Calculated properties

## Si(100)-(2×1):Cl with one Cl on each dimer atom, etch step (*Si)2(*SiCl)GeCl + HCl(g) → (*Si)(*SiCl)GeCl2 + *SiH (HCl breaking the Ge-Si back bond; Ge in place of the reacting Si atom), periodic surface cell, 1.18 nm² in area
ωB97M-V//r²SCAN+rVV10 results
remark: r2SCAN+rVV10 missed its lab check on barriers; a lower path may exist
activation barrier (from the adsorbed state): 1.90 eV
transition-state energy (relative to the separated reactants): 1.73 eV
reverse barrier: 1.36 eV
overall barrier (largest rise from any state to a later one): 1.90 eV

## SiCl2I2* on Si-terminated IrSi(011) (setting with b < a < c)
r²SCAN+rVV10//rev-vdW-DF2 results
remark: the same calculation in rev-vdW-DF2 missed its lab check
adsorption energy (negative if bound): -0.88 eV
formation energy (against HCl(g), SiH4(g), HI(g) and H2(g)): -3.87 eV

## free-standing 2H-WSe2 monolayer with Cr at the Se site
r²SCAN+rVV10 results
most stable charge with Fermi level in mid gap: 0.00 e

## gas-phase SbCl3(NH3) fragmenting into SbCl2(NH3) and atomic chlorine
PBE0-D3(BJ)//ωB97X-D3(BJ) results
remark: not checked against measurements
bond dissociation energy at 0 K: 3.45 eV

## hcp Ru (11-21)[1-100] symmetric tilt grain boundary containing Cl, 0.84 nm² per solute atom
PBEsol results
remark: only its sign in r2SCAN was checked against measurements
Rice-Wang change in the work of separation per solute atom (negative if embrittling) (solute at its most stable site on either fracture surface): -5.26 eV

## aqueous species HfF4(OH)2²⁻, singlet with an octahedral ligand arrangement
B3LYP-D4/C-PCM with no outer waters results
highest harmonic wavenumber: 3846 cm-1

## a-SiO2 (4.1 OH/nm²), reaction [C5H13O2Si]* + Mo(cht)(CO)3 → [C5H13O2Si]Mo(cht)(CO)2* + CO (Mo(cht)(CO)3 = tricarbonyl(cycloheptatriene)molybdenum) at a full inhibitor layer of trimethoxy(propyl)silane (bound by Si(nPr)(OMe)3 + H* → SiC5H13O2* + CH4O; 2.8 per nm²), 1.45 nm² of surface per supercell
optB88-vdW//r²SCAN+rVV10 results
remark: not checked against measurements; one patch of a glass that a learned potential made; the slab has a lower form
reaction energy (from the separated reactants to the adsorbed products): 0.97 eV
reaction energy (from the separated reactants to the separated products): 1.20 eV

## NO adsorbed on the Mo(321) surface
detailed balance with unit sticking on optB88-vdW//rev-vdW-DF2 results
remark: the same calculation in rev-vdW-DF2 missed its lab check on binding energies; some starts fell apart, so it may be short-lived
log10 of the desorption rate constant in s⁻¹ (200 °C): -20.7
log10 of the desorption rate constant in s⁻¹ (300 °C): -14.1
log10 of the desorption rate constant in s⁻¹ (400 °C): -9.6

## interstitial H near the SiO2/Si(111) interface, bonded to 2 Si (charge +1) or 1 Si (charge -1), 2.5 Å into Si from interface 2
r²SCAN results
remark: one site in one model; a metastable level in HSE06; the same calculation in HSE06 missed its lab check
transition level above valence band of Si (+1/0): 0.58 eV
transition level above valence band of Si (0/-1): 0.53 eV

## L12 Ir3Sc, relaxed using the r2SCAN functional
HSE06 results
ballistic conductance per area (across the (001) plane): 1.04 ×10¹⁵ S/m²
ballistic conductance per area (across the (110) plane): 1.02 ×10¹⁵ S/m²
ballistic conductance per area (across the (111) plane): 1.03 ×10¹⁵ S/m²

## amorphous Ni50Zr50, without spin
PBEsol on rescaled r²SCAN cells results
remark: not checked against measurements; a learned potential made the glass
density: 7.70 g/cm³

## InGaZnO4 with an amorphous structure, In atom (bonded to 6 O; to 5 O without the defect; 2.65 Å from the defect) at an O vacancy holding two H (charge +2; as one H on metal and a hydroxyl; the missing O was bonded to 2 Ga and 1 Zn; nearest metals Ga at 1.8 Å, Ga at 1.9 Å, Zn at 2.5 Å, Zn at 3.9 Å and Ga at 3.9 Å)
r²SCAN results
remark: such values missed their lab check, which had only other elements; a learned potential made the glass
quadrupole coupling C_Q of ¹¹⁵In: 344 MHz
field-gradient asymmetry η: 0.83

## gas-phase dissociative ionization e⁻ + Mo(MeCp)(CO) → Mo(MeCp)⁺ + CO + 2 e⁻
PBE0-D3(BJ)//ωB97X-D3(BJ) results
remark: not checked against measurements; a ground state's spin is unsure
thermochemical threshold energy at 0 K: 8.00 eV

## bixbyite In2O3, vacancy–Sn complex (V_In–Sn_In), charge -1, spin 1/2, on the In site with 6 O at a mean 2.18 Å and the In site with 6 O at a mean 2.19 Å, about C1 symmetry, nucleus: In with 6 O at 2.08 to 2.28 Å, 2.28 Å from the atom with the most spin
DD-PBE0 on HSE06 geometries results
remark: this charge is never the stable one; the isotropic part lacks core polarization
isotropic ¹¹⁵In hyperfine coupling a: -118 MHz
axial ¹¹⁵In hyperfine coupling b (A∥ = a + 2b): -1.32 MHz

## gaseous PCl, name: phosphorus monochloride
binary-encounter-Bethe (BEB) theory on Hartree-Fock orbitals with an ωB97M-V threshold results
remark: not checked against measurements
electron-impact ionization rate coefficient (Maxwellian electrons, kT = 2 eV): 3e-16 m³/s
electron-impact ionization rate coefficient (Maxwellian electrons, kT = 3 eV): 2.1e-15 m³/s
electron-impact ionization rate coefficient (Maxwellian electrons, kT = 5 eV): 1.2e-14 m³/s
electron-impact ionization rate coefficient (Maxwellian electrons, kT = 10 eV): 5.5e-14 m³/s

## Si36N22C28H54 model of a-SiCN:H at 39 at% H, reaction Si-CH3 + HCl → Si-Cl + CH4 of one molecule with one Si-CH3 bond, 1.87 Å bond selected for a low-energy activated complex, first shell of 1 N and 3 C for the attacked Si, 3 H and 1 Si for the leaving C, Si–C–neighbor angles 111°, 111°, 112°
PBE0-D3(BJ) on r²SCAN+rVV10 geometries results
remark: the same calculation in r2SCAN+rVV10 missed its lab check on reaction energies; the glass is a bond-switching model
reaction energy (from the free gas and the empty glass, with the by-product removed to the gas, negative if favourable): -1.28 eV